Calculated properties

| Compound | Symmetry | Functional | Elastic stiffness coefficient c33 [GPa] | Elastic stiffness coefficient c44 [GPa] | Hill-averaged Poisson ratio |
|---|---|---|---|---|---|
| Ta3Te2 | I4/mmm, no. 139 | rVV10 | 66.55 | 8.26 | 0.310 |